Calculated properties

formula	system	functional	remark	result
amorphous In-Ga mixed oxide with a molar In-to-Ga ratio of 1:1	O atom (neighbours Ga at 1.83 Å (which has 4 O), Ga at 1.83 Å (4 O), In at 2.11 Å (6 O)), quenched sample no. 1, free of defects	HSE06 ΔSCF on r2SCAN geometries	not checked against measurements; a learned potential made the glass	O 1s core-level binding energy shift relative to the O average in the defect-free film 1.09 eV
adsorbed Ti atom (Ti_ad) on free-standing monolayer 1T-HfS2	-	r2SCAN+rVV10	such values missed their lab check	ε(−1/−2) − Ev 1.97 eV; Ec − ε(−1/−2) -0.34 eV; defect level ε(-1/-2) with respect to the vacuum level -4.74 eV